## trigonal V2Nb2C3Si (#156), Ta dopant on a vanadium site (Ta_V) (site 3 of 4), with 25% tantalum
r²SCAN+rVV10 results
N(E) within ~0.4 eV of E_F: 0.471 states/eV per atom

## AgGa2AsSe2 (F222)
M06-SX results
calculated bandgap energy: 1.01 eV

## monoclinic In4Ga3As6Sb (#8), Sn dopant on an As site (Sn_As) (site 2 of 6), site fraction 1/18
DFT (PBEsol) results
substitutional energy: 1.28 eV

## monoclinic Cu2HfSe3 (#11), neutral Cu monovacancy (V_Cu) (9-fold site), pure-element reservoirs, 24-atom supercell
HSE06+D3(BJ) results
remark: doubtful: it includes the strain energy of another functional's geometry
defect formation enthalpy ΔH_f: 0.66 eV

## Sr2Pd4Sn3As (P-4m2)
DFT (PBEsol) results
N(E) within ~0.4 eV of E_F: 0.484 states/eV per atom

## triclinic Al3Ga5P4As4 (#2)
HSE06 hybrid DFT results
remark: doubtful: it includes the strain energy of another functional's geometry
mixing energy relative to Al2PAs and Ga2PAs in the C2/m structure: 13.51 meV/atom

## orthorhombic InSnI3 (#63), Se dopant on an I site (Se_I) (site 2 of 2), site fraction 1/18
HSE06 hybrid DFT results
substitutional energy: 0.81 eV

## LaCo4B4 (P42/n), (001) surface, 5.6 Å film
r²SCAN+rVV10 results
surface energy γ: 2.89 J/m2

## hexagonal TiCrAlC (#187), neutral Al-on-Cr antisite (Al_Cr), 32-atom host supercell
DFT (PBEsol) results
N(E) within ~0.4 eV of E_F: 0.622 states/eV per atom
DOS spin polarization near E_F: 2.38 %
net μ_spin per cell: 1.74 Bohr magnetons
highest spin moment of any atom: 0.439 Bohr magnetons

## L21 MnCo2Al, Cu dopant on a Co site (Cu_Co), with 25% copper
HSE06 hybrid DFT results
N(E) within ~0.4 eV of E_F: 0.375 states/eV per atom
DOS spin polarization near E_F: -27.21 %
net μ_spin per cell: 11.5 Bohr magnetons
highest spin moment of any atom: 3.845 Bohr magnetons

## LaYPd5Ga2 (P4/mmm), neutral Pd interstitial, 36-atom cell
r2SCAN meta-GGA results
largest displacement of a host atom: 0.422 Å

## RbCo3O6, (010) film, about 13 Å thick (on the ordered crystal's own axes), with Ir for the outermost Co
DFT (PBEsol) results
average nearest-neighbor distance ⟨d_NN⟩: 1.957 Å
distance between the outermost atomic planes: 11.29 Å
distance from a substituted site to the nearest host atom in the film: 1.888 Å

## trigonal CaSnTeO6 (#149), (11-20) facet, d_slab = 10.6 Å
r²SCAN+D3(BJ)-ATM results
electron affinity: 5.03 eV

## Be8SeO7 (P3m1)
r2SCAN meta-GGA results
E_onset (α = 10 μm⁻¹): 6.649 eV
power reflection coefficient at 589 nm: 9.427 %
real refractive index (589 nm): 1.886
absorption index k at 589 nm: 0.000
real refractive index (193 nm): 2.380
absorption index k at 193 nm: 0.056

## orthorhombic Y4ZnGa3 (#25), Li dopant on a Ga site (Li_Ga) (site 3 of 3), site fraction 1/12
r²SCAN+SOC results
remark: doubtful: it includes the strain energy of another functional's geometry
substitutional energy: 2.04 eV

## tetragonal Mg2Y (#141), (001) facet, d_slab = 13.8 Å
DFT (PBEsol) results
electron work function: 3.16 eV

## monoclinic AlSBr (#12), Cd dopant on an Al site (Cd_Al), site fraction 1/12
DD-r²SCANH results
calculated largest energy gap near the Fermi level: 3.349 eV
calculated highest occupied to lowest unoccupied eigenvalue gap: 2.264 eV
net μ_spin per cell: 1 Bohr magnetons
highest spin moment of any atom: 0.577 Bohr magnetons

## K3NaCu2As2 (Pm), neutral As vacancy (9-fold site), 32-atom cell
r²SCAN+D3(BJ)-ATM results
net μ_spin per cell: 1 Bohr magnetons
highest spin moment of any atom: 0.065 Bohr magnetons

## trigonal Hf2Ni4ZnAl (#164), (11-20) facet, d_slab = 10.1 Å
r²SCAN+rVV10 results
remark: doubtful: it includes the strain energy of another functional's geometry
surface energy γ: 2.41 J/m2

## monoclinic CsSnF2Br (#8)
HSE12s results
calculated smallest direct gap: 3.781 eV
directional harmonic mean hole mass ⟨1/m_h*⟩⁻¹: 0.732 m₀

## ScSiSe3 (R-3), sheet, 1 layer
r2SCAN meta-GGA results
remark: doubtful
directional harmonic mean hole mass ⟨1/m_h*⟩⁻¹: 0.321 m₀

## Zr3In2Al (P4/mmm), Sn substituting for Al, 1 in 4
r²SCAN+SOC results
N(E) within ~0.4 eV of E_F: 0.601 states/eV per atom

## monoclinic CuAg3Sb4S8 (#6)
HSE06 hybrid DFT results
ρ: 5.069 g/cc
average nearest-neighbor distance ⟨d_NN⟩: 2.442 Å
unit cell dimension a: 6.223 Å
b lattice parameter: 3.861 Å
length of lattice vector c: 15.42 Å
lattice angle β of the conventional cell: 91.24 deg

## trigonal Ta3Nb2VC6 (#156), Sc dopant on a Ta site (Sc_Ta) (site 2 of 3), site fraction 1/12
r²SCAN+SOC results
remark: doubtful: it includes the strain energy of another functional's geometry
substitutional energy: -1.04 eV